Computed values

## Mg5Y3 [Cmmm]
r²SCAN results
magnetic moment per atom: 0.0 μB/atom

## Ni6Sr3Sb4P2 [Immm]
r²SCAN results
magnetic moment per atom: 0.0 μB/atom

## Tl2Hg6Te [Fmmm]
r²SCAN results
magnetic moment per atom: 0.0 μB/atom

## SnAu2F8 [C2/m]
r²SCAN results
magnetic moment per atom: 0.0 μB/atom

## In8MoP7F48 [P-1]
r²SCAN results
remark: the magnetic order is undecided
magnetic moment per atom: 0.0 μB/atom

## ScNb4C4 [I4/m]
r²SCAN results
magnetic moment per atom: 0.0 μB/atom

## YSc24In7S48 [R3]
r²SCANh results
magnetic moment per atom: 0.0 μB/atom

## BeNb2 [I4/mcm]
r²SCAN results
magnetic moment per atom: 0.0 μB/atom